First-principles data

amorphous SiO₂ with 4.1 OH/nm², reaction Mo(CO)6 → Mo(CO)5* + CO at a full inhibitor layer of pivalic acid (bound by tBuCOOH + OH* → C5H9O2* + H2O; 2.8 per nm²), less one molecule per cell,, lateral cell area: 1.45 nm²; r2SCAN+rVV10 (remark: one patch of a glass that a learned potential made; the slab has a lower form); d(Mo–O) of the reacting pair at the TS 2.90 Å; d(Mo–C) of the reacting pair at the TS 2.96 Å
amorphous Al₂O₃ with 7.2 OH/nm², reaction Mo(CO)6 → Mo(CO)5* + CO at a full inhibitor layer of ethanol (bound by EtOH + OH* → C2H5O* + H2O; 5.4 per nm²), less one molecule per cell,, lateral cell area: 1.11 nm²; r2SCAN+rVV10 (remark: an unconfirmed saddle; one patch of a glass that a learned potential made; the slab has a lower form); d(Mo–O) of the reacting pair at the TS 2.67 Å; d(Mo–C) of the reacting pair at the TS 2.63 Å